DFT results

When a C–Al defect pair (C_i–Al_Si) in diamond cubic elemental silicon (charge 0, spin 1/2, about C2v symmetry, nucleus: Si with 4 Si at 2.36 to 2.37 Å, 4.95 Å from the atom with the most spin, mean of 4 alike) is calculated with HSE06, the Voronoi atomic spin population ρ is 0.001 electrons.
When a vacancy–C defect pair (V_O–C_N) in sinoite (disilicon dinitride oxide) (charge 0, spin 1/2, about C1 symmetry, nucleus: Si with 3 N at 1.74 to 1.76 Å, 3.9 Å from the atom with the most spin) is calculated with HSE06, the Voronoi atomic spin population ρ is 0.021 electrons, the site-projected net spin of s character (PAW sphere) is 0.004 electrons, the local p-channel spin population (PAW-sphere projection) is 0.007 electrons and the integrated d spin density inside the atomic PAW sphere is 0.001 electrons.
We ran PBEsol on HSE06 geometries on an Al-for-Si substitution in alpha-quartz silicon(IV) oxide (P3_221) (charge +1, spin 1, about C2 symmetry, nucleus: Si with 4 O at 1.60 to 1.63 Å, 3.87 Å from the atom with the most spin, mean of 2 alike) (remark: HSE06, which gave the structure, may spread the hole too far) and found that its Voronoi atomic spin population ρ is -0.001 electrons.
We ran r2SCAN on HSE06 geometries on an O–N defect pair (O_i–N_C) in 4H-carborundum (4H polytype, charge 0, spin 1/2, on the quasi-cubic site of C, about Cs symmetry, nucleus: C with 4 Si at 1.88 to 1.91 Å, 3.51 Å from the atom with the most spin, mean of 2 alike) (remark: this charge is never the stable one) and found that its Voronoi atomic spin population ρ is 0.004 electrons.
We ran HSE06 on an Y-for-Si substitution in β-trisilicon tetranitride (charge -2, spin 1/2, about Cs symmetry, nucleus: Si with 4 N at 1.71 to 1.74 Å, 4.63 Å from the atom with the most spin) (remark: this charge is never the stable one) and found that its Voronoi atomic spin population ρ is 0.027 electrons, its site-projected net spin of s character (PAW sphere) is 0.010 electrons, its local p-channel spin population (PAW-sphere projection) is 0.013 electrons and its integrated d spin density inside the atomic PAW sphere is 0.002 electrons.
When a Ta-for-Hf substitution in m-hafnium(IV) oxide (charge -1, spin 1, about C1 symmetry, nucleus: Hf with 7 O at 2.06 to 2.24 Å, 4.04 Å from the atom with the most spin) is calculated with HSE06, the Voronoi atomic spin population ρ is 0.008 electrons and the integrated d spin density inside the atomic PAW sphere is 0.007 electrons.
We ran r2SCAN on HSE06 geometries on a Si monovacancy in hafnon (hafnium(IV) silicate) (charge -1, spin 1/2, about C1 symmetry, nucleus: Hf with 8 O at 1.95 to 2.36 Å, 4.26 Å from the atom with the most spin) and found that its Voronoi atomic spin population ρ is 0.003 electrons.
When a vacancy–F defect pair (V_Sn–F_O) in rutile tin(IV) oxide (charge -2, spin 1/2, about C1 symmetry, nucleus: Sn with 6 O at 1.97 to 2.10 Å, 5.05 Å from the atom with the most spin) is calculated with DD-PBE0 on HSE06 geometries, the Voronoi atomic spin population ρ is 0.000 electrons.
When interstitial C next to interstitial C in C (Fd-3m) (charge +1, spin 1/2, about C2h symmetry, nucleus: C with 4 C at 1.41 to 1.60 Å, 1.98 Å from the atom with the most spin, mean of 2 alike) is calculated with r2SCAN on HSE06 geometries, the Voronoi atomic spin population ρ is 0.021 electrons.
When a Cl-for-O substitution in m-zirconium(IV) oxide (charge +2, spin 1/2, on the O site with 3 Zr at a mean 2.09 Å, about C1 symmetry, nucleus: Zr with 6 O at 2.02 to 2.33 Å and 1 Cl at 2.45 Å, 2.33 Å from the atom with the most spin) is calculated with DD-PBE0 on HSE06 geometries (remark: this charge is never the stable one), the Voronoi atomic spin population ρ is -0.004 electrons.
When interstitial C in zinc-blende SiGe (F-43m) (an ordered alloy, charge -1, spin 1/2, about Cs symmetry, nucleus: Si with 1 C at 1.78 Å and 3 Ge at 2.37 to 2.51 Å, 2.79 Å from the atom with the most spin) is calculated with PBEsol on HSE06 geometries, the Voronoi atomic spin population ρ is 0.017 electrons.
When an O–vacancy defect pair (O_i–V_Ge) in diamond-cubic germanium (Fd-3m) (at the measured lattice, charge -1, spin 1/2, about Cs symmetry, nucleus: Ge with 4 Ge at 2.46 to 2.55 Å, 5.55 Å from the atom with the most spin) is calculated with r2SCAN on HSE06 geometries (remark: probably depends on the cell's size; sensitive to the k-mesh), the Voronoi atomic spin population ρ is 0.058 electrons.
When a vacancy of Ga in zinc-blende GaAs (F-43m) (charge -2, spin 1/2, about C3v symmetry, nucleus: Ga with 4 As at 2.45 to 2.48 Å, 2.45 Å from the atom with the most spin, mean of 3 alike) is calculated with DD-PBE0 on HSE06 geometries (remark: sensitive to the k-mesh), the Voronoi atomic spin population ρ is 0.016 electrons.
We ran PBEsol on HSE06 geometries on a Fe-for-Ga substitution in wurtzite gallium mononitride (P6_3mc) (charge 0, spin 5/2, about C3v symmetry, nucleus: Ga with 4 N at 1.94 to 1.95 Å, 3.19 Å from the atom with the most spin, mean of 6 alike) and found that its Voronoi atomic spin population ρ is 0.014 electrons.